(100)-oriented BaPSc surface (space group P4/nmm, no. 129), film thickness 10.5 Å
functional: r²SCAN
average nearest-neighbour interatomic distance: 2.848 angstrom
distance between the top and bottom atomic planes of the slab: 8.854 angstrom
shortest interatomic distance d_min: 2.559 angstrom

(100)-oriented cesium tetrabromogallate surface (space group Pnma, no. 62), film thickness 12.2 Å
functional: PET-MAD-S 1.6 (machine-learned potential)
surface energy per unit area: 0.1 J/m²